Computed values

## Si3Te2O12 (0001) surface (No. 148)
r2SCAN results
surface energy per unit area: 1.2 J/m2

## Bi2Si2O7 (No. 12)
B3LYP results
heat of formation: -2.2 eV atom⁻¹

## La4SrO7 (1 0 -1) surface (No. 12)
r2SCAN results
surface energy per unit area: 0.8 J/m2

## Tl2Hf2ScN2 (No. 164)
r2SCAN results
heat of formation: -1.1 eV atom⁻¹

## SnTiRh2 (No. 51)
r2SCAN results
heat of formation: -0.6 eV atom⁻¹

## GaIn3O6 (No. 148)
r2SCAN results
volume per atom: 12 Å³ per atom

## WBa2O2N2 (No. 62)
r2SCAN results
volume per atom: 19 Å³ per atom

## Fe4Re3WP4 (2 1 0) surface (No. 26), spin polarization neglected
r2SCAN results
surface energy per unit area: 2.8 J/m2

## Rh2MnAl (Fm-3m)
r2SCAN results
magnetic moment per atom: 0.0 μB/atom

## Sc3Lu3Gd10O24 (No. 2)
HSE06 results
calculated min. direct gap: 5.73 eV
calculated electronic band gap Eg with SOC included: 5.52 eV

## Al3Rh4Mo23 (No. 129)
r2SCAN results
modulus of rigidity: 114 GPa
E-modulus: 298 GPa

## Bi18In5Zr30O (0001) surface (No. 162)
r2SCAN results
surface energy per unit area: 0.8 J/m2

## V2La2NaKO8 (1 0 1) surface (No. 11)
r2SCAN results
surface energy per unit area: 0.6 J/m2

## Be3Cd2Se4S (No. 1)
r2SCAN+rVV10 results
ρ_calc: 4.90 g/cm^3
energy relative to competing phases: 52 meV atom⁻¹
cohesive energy: 3.68 eV atom⁻¹

## TlI3 (No. 63)
r2SCAN+rVV10 results
volume per atom: 42 Å³ per atom

## WGa2Zn3Li6S12 (No. 16)
HSE06 results
calculated min. direct gap: 1.15 eV

## RuB (P-6m2)
PBEsol results
calculated band gap Eg: 0.0 eV

## Sc4NiCuS8 (3 1 0) surface (No. 216)
r2SCAN results
surface energy per unit area: 0.6 J/m2

## Sr3KSbO6 (No. 167)
r2SCAN results
ρ_calc: 5.11 g/cm^3
energy relative to competing phases: -1 meV atom⁻¹
cohesive energy: 4.85 eV atom⁻¹

## GeSiS3 (P1)
r2SCAN results
magnetic moment per atom: 0.0 μB/atom

## Tl3RbCl2F2 (No. 166)
r2SCAN+rVV10 results
volume per atom: 26 Å³ per atom

## Ti2ZnN3 (No. 160)
r2SCAN results
magnetic moment per atom: 0.0 μB/atom

## Mo2RbO4F5 (No. 44)
HSE06+D3 results
volume per atom: 15 Å³ per atom

## PtAgO3 (No. 2)
r2SCAN results
heat of formation: -0.4 eV atom⁻¹